formula, space group, system, method, remark, result
Rh(C2H4)2Cp adsorbed on Si-terminated MnP-type RhSi(011) (axes b < a < c), -, -, RPBE//rev-vdW-DF2, the same calculation in rev-vdW-DF2 missed its lab check, "formation energy (against Rh(C2H4)2Cp(g)) 0.36 eV; formation energy (against Rh(s), CH4(g) and H2(g)) 11.72 eV"
gaseous ZrF(NMe2)2, -, name: bis(dimethylamido)fluorozirconium, binary-encounter-Bethe (BEB) theory on Hartree-Fock orbitals with an ωB97M-V threshold, not checked against measurements; Hartree-Fock's electronic state may differ from DFT's, total electron-impact ionization cross section at 8 eV 0.540 Å²; total electron-impact ionization cross section at 10 eV 1.12 Å²; total electron-impact ionization cross section at 12 eV 2.01 Å²; total electron-impact ionization cross section at 15 eV 3.60 Å²; total electron-impact ionization cross section at 20 eV 7.55 Å²; total electron-impact ionization cross section at 30 eV 13.8 Å²
N_O in amorphous In-Ga oxide (In:Ga = 1:2), -, "site: O, original coordination: 3 Ga (1.87, 1.88, 2.04 Å), Fermi level: CBM, reference states: ½N2 and ½O2", r²SCAN, "a learned potential made the glass; not checked against measurements, and a related check on crystals missed; one site in one model", formation energy (charge +1) 5.14 eV; formation energy (charge -1) 3.76 eV
amorphous In-Zn oxide (In:Zn = 1:3), -, "Zn atom (bonded to 4 O at 1.89 to 2.06 Å), defect-free, quenched sample 1", LAK on r2SCAN geometries, such values missed their lab check; a learned potential made the glass, quadrupole coupling C_Q of ⁶⁷Zn 34.8 MHz
step in which adsorbed Ru(CH2CHCHCH2) and adsorbed O react to give adsorbed Ru(CH2CHCHCH) and adsorbed OH on Ru(0001), -, -, rev-vdW-DF2, -, C-H distance in the transition state (breaking bond) 1.55 Å; H-O distance in the transition state (forming bond) 1.28 Å; magnitude of the transition state's imaginary frequency (rigid slab) 1598 cm-1; net Bader charge on the adsorbate in the transition state -0.92 e; zero-point correction to the forward barrier -0.14 eV
w-AlN with 4.17% As on the anion sublattice, -, "fully relaxed Al48N46As2 supercell, single-domain", DFT-LDA, the same calculation in r2SCAN+rVV10 missed its lab check, "piezoelectric constant d33 5.5 pm/V; piezoelectric constant d31 -2.2 pm/V; piezoelectric constant d15 -3.2 pm/V; piezoelectric constant d33,f of a clamped film (along c) 4.25 pm/V"
intact O2 molecule in the interstitial space of amorphous In–Ga–Zn oxide (In/Ga/Zn = 2/1/2), -, mean across sites adjacent to voids, r²SCAN, "a learned potential made the glass; not checked against measurements, and a related check on crystals missed", transition level below conduction band (0/-2) 0.21 eV; transition level below conduction band (0/-1) 0.36 eV; transition level below conduction band (-1/-2) 0.05 eV
Nb adatom on a free-standing 1H-MoS2 monolayer with a nearest-neighbour S divacancy in the top layer, -, -, HSE06+rVV10 on r2SCAN+rVV10 geometries, "not checked against measurements; from below, a trap on the path costs more to leave", barrier to pass through the sheet from where it lands (from above) 3.63 eV; barrier to pass through the sheet from where it lands (from below) 0.74 eV
the reaction OH* → H* + O* on Si-terminated tetragonal WSi2(112), -, -, harmonic transition-state theory on RPBE//rev-vdW-DF2, the surface itself rearranges, "log10 of the forward rate constant in s⁻¹ (200 °C) -3.7; log10 of the forward rate constant in s⁻¹ (300 °C) -0.9; log10 of the forward rate constant in s⁻¹ (400 °C) 1.1; log10 of the backward rate constant in s⁻¹ (300 °C, per site at unit coverages) -0.5"
beta-N4Si3, P63/m, "(P(Si) + C(N)) complex, charge 0, C1 symmetry, local vibrational mode: the highest of 2", HSE06 at r2SCAN's lattice, may lie within the host's longitudinal optical band, harmonic wavenumber 1169 cm-1
amorphous indium gallium zinc oxide with an atomic ratio of In:Ga:Zn = 2:1:1, -, "Zn atom (bonded to 4 O; to 5 O without the defect; 1.96 Å from the defect) at an O vacancy holding one H (charge +1; as H on metal; the missing O was bonded to 1 In, 1 Ga and 2 Zn; nearest metals In at 1.9 Å, Zn at 2.0 Å, Zn at 2.1 Å, Ga at 2.2 Å and Ga at 3.6 Å)", r²SCAN, such values missed their lab check; a learned potential made the glass, quadrupole coupling C_Q of ⁶⁷Zn 27.4 MHz; field-gradient asymmetry η 0.66
oxygen-deficient Y-doped rutile TiO2 (2 Ti-site Y and 1 O vacancy in 8 f.u.), -, "fully strained (110) epilayer on RuO2, lowest-energy configuration sampled, SG Cm, axes as in ideal rutile, a ≤ b", GGA-PBEsol, "the same calculation in r2SCAN+rVV10 missed its lab check; the rutile cell is partly reconstructed; for one orientation of the dopants; the cell is polar, so this may be a frozen ferroelectric's response; r2SCAN+rVV10 missed a lab check of how strain shifts anatase's soft mode; undoped rutile TiO2 comes out much too soft", soft-mode frequency along a 242 cm-1; soft-mode frequency along b 136 cm-1; soft-mode frequency along c 80 cm-1; soft-mode share of the ionic permittivity along a 0.26; soft-mode share of the ionic permittivity along b 0.18; soft-mode share of the ionic permittivity along c 0.16